DFT results

## Sc2Ir3Al9 (space group C2/c, #15)
r2SCAN results
Vzz(Sc): -0.49 ×10²¹ V/m²
EFG asymmetry (Sc): 0.80
magnitude of the Sc quadrupole coupling constant: 2.61 MHz
highest nuclear quadrupole resonance frequency of scandium: 0.520 MHz

## BaAgCuBr5 (space group C2/c)
HSE06 results
calculated smallest direct band-gap energy Eg,dir: 0.32 eV

## CsTlHgBr4 (space group P21/m, #11)
r2SCAN+rVV10 results
n(Cs 5p) per atom summed over filled states: 6.0
mean energy of the filled cesium 5p states measured from the valence band edge: -6.94 eV
n(Tl 6s) per atom summed over filled states: 2.0
mean energy of the filled thallium 6s states measured from the valence band edge: -3.31 eV
n(Tl 6p) per atom summed over filled states: 0.8
n(Hg 5d) per atom summed over filled states: 10

## ZnVMoO4 (space group C2/c, #15)
r2SCAN+U results
energy above the hull (EAH): 7 meV atom⁻¹
ρ: 5.79 g/cm^3

## NaBaNpBr6 (space group P-31c)
HSE06 results
calculated VBM–CBM gap: 3.76 eV

## Sc4CoPd2 (space group R-3m, #166)
r2SCAN results
n(Sc 3d) per atom summed over filled states: 1.8
occupied Sc 3d band center relative to the Fermi level: -1.89 eV
n(Co 3d) per atom summed over filled states: 7.9
occupied Co 3d band center relative to the Fermi level: -1.79 eV
n(Pd 4d) per atom summed over filled states: 9.2
occupied Pd 4d band center relative to the Fermi level: -3.95 eV

## YScPd6 (space group P4/mmm, #123)
r2SCAN results
mean Bader effective charge QB of Y: 1.73 e
mean Bader effective charge QB of Sc: 1.67 e
mean Bader effective charge QB of Pd: -0.57 e

## K2SrCdSb2 (space group Pmc21, #26)
r2SCAN+rVV10 results
electron effective mass along the a axis: 0.11 mₑ
me* along c: 0.17 mₑ
me* along b: 0.23 mₑ

## Sr3AuIn3Ge2 (space group P-62m)
r2SCAN results
DOS at the Fermi level: 0.21 per eV per atom

## K2FeP2O7 (space group P-421m, #113)
r2SCAN+U results
slope of Eg versus pressure: -11.3 meV/GPa
calculated band gap volume deformation potential: 0.54 eV
calculated V(∂Eg^dir/∂V): 0.54 eV
slope of ln(magnetic moment) vs. ln(volume): 0.02
hydrostatic bulk modulus: 48.1 GPa

## C12H14O2S (space group P-1, #2)
r2SCAN+rVV10 shifted to the HSE06 gap results
n (λ = 589 nm, E at 30° to a): 1.62
refractive index at 589 nm at 21° to the c axis: 1.88
refractive index at 589 nm for light polarized at 58° to b: 1.97

## Mg2AsH (space group P21/m, #11)
r2SCAN shifted to the HSE06 gap results
index of refraction for 589 nm light polarized perpendicular to the bc-plane: 2.29
n (E ∥ b, λ = 589 nm): 2.65
refractive index along the c axis at 589 nm: 2.66

## TlP3O9 (space group Cc, #9)
r2SCAN results
nearest-neighbour P–O distance: 1.48 Å
nearest-neighbour Tl–O distance: 2.18 Å

## Y3AuO6 (space group P-1, #2)
r2SCAN results
elastic shear modulus: 69.2 GPa
Young's modulus: 181 GPa
Poisson's ratio ν: 0.30
ρ: 6.86 g/cm^3
hydrostatic bulk modulus: 150 GPa
universal anisotropy index A^U: 0.58

## TiMnGe (space group P-62m)
r2SCAN results
elastic constant C11: 211 GPa
elastic constant C12: 52.1 GPa
elastic constant C13: 83.0 GPa
elastic constant C33: 171 GPa
elastic constant C44: 94.0 GPa

## NbCr2Ni9 (space group P4/mmm, #123)
r2SCAN results
reflectance (λ = 450 nm): 65 %
reflectance (λ = 550 nm): 65 %
reflectance (λ = 633 nm): 64 %
reflectance (λ = 650 nm): 63 %

## ScZrTi (space group P-6m2)
r2SCAN results
CIELAB lightness: 80
CIELAB a*: 0.00
yellowness (b*): 3
colour coordinate C* (CIELAB): 3

## KLiGa2H8 (space group R-3)
r2SCAN results
energy above the hull (EAH): 11 meV atom⁻¹
energy of cohesion: 2.43 eV/atom
ρ: 2.08 g/cm^3

## La2Ni2SbP (space group P-6m2, #187), antimony-121 Mössbauer spectra
r2SCAN results
Sb isomer shift δ (vs. InSb): 2.23 mm/s
signed quadrupole coupling constant (QCC) of Sb: -0.47 mm/s
Vzz(Sb): 1.06 ×10²¹ V/m²
EFG asymmetry (Sb): 0.00

## Ba10(PO4)6S (space group P-3)
r2SCAN results
⟨V_Bader⟩(Ba): 24.7 Å³
⟨V_Bader⟩(P): 2.8 Å³
⟨V_Bader⟩(O): 16.5 Å³
⟨V_Bader⟩(S): 34.2 Å³

## Ba2CaYSe4 (space group P2/m, #10)
r2SCAN+rVV10 results
unscreened intraband plasma energy: 3.22 eV
minimum principal-axis bare plasma energy ħω_p,min: 3.06 eV
lowest bulk plasmon energy: 1.39 eV
onset of interband transitions: 0.67 eV
width of the transparent window on the high-energy side of the plasmon: 1.88 eV
solar absorptivity of the opaque material: 70 %

## Ti4CuInN2 (space group P-6m2, #187)
r2SCAN results
unscreened intraband plasma energy: 3.10 eV
minimum principal-axis bare plasma energy ħω_p,min: 2.22 eV
lowest bulk plasmon energy: 14.79 eV
solar absorptivity of the opaque material: 45 %
T_vis of a 10 nm film: 23 %
width of the hyperbolic region: 0.00 eV

## CuMnFeTe4 (space group P4122, #91)
r2SCAN results
nearest-neighbour Cu–Te distance: 2.54 Å
nearest-neighbour Fe–Te distance: 2.69 Å
nearest-neighbour Mn–Te distance: 2.75 Å

## Ba2Ir2Sn (space group C2/c, #15)
r2SCAN results
imaginary part of the interband dielectric function at 3 eV: 13
imaginary part of the interband dielectric function at 5 eV: 6.2